DFT results

Within r2SCAN, La2AgN in Cmcm is found to have a crystal density of 7.28 g/cm³, a decomposition energy (negative if stable) of 21 meV/atom, an E$_{coh}$ of 4.76 eV/atom and a Fermi-level density of states of 0.68 per eV per atom.
ZrSn15O32 in Fmmm was studied in B3LYP, where its crystal density equals 6.65 g/cm³ and its decomposition energy (negative if stable) equals 7 meV/atom.
Within r2SCAN, VW$_{4}$Mo$_{4}$ in Fmmm is found to have a crystal density of 13.94 g/cm³, a decomposition energy (negative if stable) of 7 meV/atom, an E$_{coh}$ of 6.61 eV/atom and a Fermi-level density of states of 0.39 per eV per atom.
Within r2SCAN, LaHf$_{2}$Ir$_{2}$ in I4/mmm is found to have a crystal density of 13.04 g/cm³, a decomposition energy (negative if stable) of -15 meV/atom, an E$_{coh}$ of 7.08 eV/atom and a Fermi-level density of states of 0.84 per eV per atom.
NaGe2N3 in Cmc21 was studied in r2SCAN, where its crystal density equals 4.76 g/cm³, its decomposition energy (negative if stable) equals -124 meV/atom and its E$_{coh}$ equals 4.19 eV/atom.
CaSnTeO6 in P312 was studied in r2SCAN, where its crystal density equals 5.25 g/cm³, its decomposition energy (negative if stable) equals -16 meV/atom and its E$_{coh}$ equals 4.69 eV/atom.
Experiment gives Pb2Cu(BO3)2 (P21/c) a density of 7.172 g/cm³ (X-ray density). Within r2SCAN, Pb$_{2}$Cu(BO$_{3}$)$_{2}$ in P2$_{1}$/c is found to have a crystal density of 7.09 g/cm³, a decomposition energy (negative if stable) of 5 meV/atom and an E$_{coh}$ of 5.36 eV/atom.
Within r2SCAN, Tl$_{3}$VO$_{4}$ in Imm2 is found to have a crystal density of 7.68 g/cm³, a decomposition energy (negative if stable) of 7 meV/atom and an E$_{coh}$ of 4.45 eV/atom.
BiIn2Se4I in Pnma was studied in r2SCAN+rVV10, where its crystal density equals 6.19 g/cm³, its decomposition energy (negative if stable) equals -1 meV/atom and its E$_{coh}$ equals 3.12 eV/atom.
Within r2SCAN+rVV10, P$_{2}$S$_{7}$ in P2$_{1}$/c is found to have a crystal density of 2.16 g/cm³, a decomposition energy (negative if stable) of -10 meV/atom and an E$_{coh}$ of 3.35 eV/atom.
BaPd$_{3}$Au$_{2}$ in Cmmm was studied in r2SCAN, where its crystal density equals 11.58 g/cm³, its decomposition energy (negative if stable) equals 5 meV/atom, its E$_{coh}$ equals 4.05 eV/atom and its Fermi-level density of states equals 0.41 per eV per atom.
Within r2SCAN, Sr$_{4}$Ni$_{3}$O$_{9}$ in P321 is found to have a crystal density of 5.57 g/cm³, a decomposition energy (negative if stable) of 2 meV/atom and an E$_{coh}$ of 5.05 eV/atom.
Ba$_{2}$La$_{2}$Se$_{5}$ in Cmce was studied in r2SCAN+rVV10, where its crystal density equals 5.79 g/cm³, its decomposition energy (negative if stable) equals 6 meV/atom and its E$_{coh}$ equals 5.32 eV/atom.
TlTaS$_{3}$ in Pnma was studied in r2SCAN+rVV10, where its crystal density equals 6.95 g/cm³, its decomposition energy (negative if stable) equals -37 meV/atom and its E$_{coh}$ equals 4.91 eV/atom.
Within r2SCAN, Pd3S4 in Fd-3m is found to have a crystal density of 5.87 g/cm³, a decomposition energy (negative if stable) of 89 meV/atom, an E$_{coh}$ of 3.77 eV/atom and a Fermi-level density of states of 0.28 per eV per atom.
Within r2SCAN, In$_{17}$WMo$_{3}$O$_{36}$ in P1 is found to have a crystal density of 7.16 g/cm³, a decomposition energy (negative if stable) of 55 meV/atom and an E$_{coh}$ of 4.82 eV/atom.